Calculated properties

Cu5O2(AsO4)2 (space group P-1) by r²SCAN+U -> phonon mean free path at 50% cumulative lattice thermal conductivity at 300 K (BTE, r2SCAN+U) 23.5 nm, Γ_4ph/Γ_total of heat-carrying phonons at 300 K (r2SCAN+U, BTE) 23.0 %, Δκ_lat/κ_lat on full isotopic enrichment of every element (r2SCAN+U, 300 K) 0.22 %
Ni4TiGeO8 (space group F-43m) by r²SCAN+U -> phonon mean free path at 50% cumulative lattice thermal conductivity at 300 K (BTE, r2SCAN+U) 131.2 nm, Γ_4ph/Γ_total of heat-carrying phonons at 300 K (r2SCAN+U, BTE) 3.4 %
CdMnSnO4 (space group Imma) by r²SCAN+U -> phonon mean free path at 50% cumulative lattice thermal conductivity at 300 K (BTE, r2SCAN+U) 80.7 nm, Γ_4ph/Γ_total of heat-carrying phonons at 300 K (r2SCAN+U, BTE) 4.0 %
Mn3Nb6O11 (space group P-3m1) by r²SCAN+U -> phonon mean free path at 50% cumulative lattice thermal conductivity at 300 K (BTE, r2SCAN+U) 100.5 nm, Γ_4ph/Γ_total of heat-carrying phonons at 300 K (r2SCAN+U, BTE) 3.4 %
NiSb2O4 (space group P42/mbc) by r²SCAN+U -> phonon mean free path at 50% cumulative lattice thermal conductivity at 300 K (BTE, r2SCAN+U) 21.8 nm, Γ_4ph/Γ_total of heat-carrying phonons at 300 K (r2SCAN+U, BTE) 21.1 %
CsCrV2O7 (space group P2/c) by r²SCAN+U -> phonon mean free path at 50% cumulative lattice thermal conductivity at 300 K (BTE, r2SCAN+U) 13.8 nm, Γ_4ph/Γ_total of heat-carrying phonons at 300 K (r2SCAN+U, BTE) 7.6 %
MoO(PO4) (space group Cc) by r²SCAN+U -> phonon mean free path at 50% cumulative lattice thermal conductivity at 300 K (BTE, r2SCAN+U) 29.1 nm, Γ_4ph/Γ_total of heat-carrying phonons at 300 K (r2SCAN+U, BTE) 18.5 %, Δκ_lat/κ_lat on full isotopic enrichment of every element (r2SCAN+U, 300 K) 0.76 %
α-cobalt metavanadate (space group C2/m) by r²SCAN+U -> phonon mean free path at 50% cumulative lattice thermal conductivity at 300 K (BTE, r2SCAN+U) 7.1 nm, Γ_4ph/Γ_total of heat-carrying phonons at 300 K (r2SCAN+U, BTE) 8.7 %, ratio of polycrystalline (50 nm grains) to single-crystal lattice thermal conductivity at 300 K in r2SCAN+U 76.9 %
CrVMoO7 (space group P-1) by r²SCAN+U -> phonon mean free path at 50% cumulative lattice thermal conductivity at 300 K (BTE, r2SCAN+U) 5.8 nm, Γ_4ph/Γ_total of heat-carrying phonons at 300 K (r2SCAN+U, BTE) 28.0 %
MgV5O10 (space group P1) by r²SCAN+U -> phonon mean free path at 50% cumulative lattice thermal conductivity at 300 K (BTE, r2SCAN+U) 18.7 nm, Γ_4ph/Γ_total of heat-carrying phonons at 300 K (r2SCAN+U, BTE) 11.1 %
Ca2Cu3O5 (space group Cmmm) by r²SCAN+U -> phonon mean free path at 50% cumulative lattice thermal conductivity at 300 K (BTE, r2SCAN+U) 8.6 nm, Γ_4ph/Γ_total of heat-carrying phonons at 300 K (r2SCAN+U, BTE) 15.6 %
Ni2Te3O8 (space group C2/c) by r²SCAN+U -> phonon mean free path at 50% cumulative lattice thermal conductivity at 300 K (BTE, r2SCAN+U) 36.5 nm, Γ_4ph/Γ_total of heat-carrying phonons at 300 K (r2SCAN+U, BTE) 6.4 %, Δκ_lat/κ_lat on full isotopic enrichment of every element (r2SCAN+U, 300 K) 0.6 %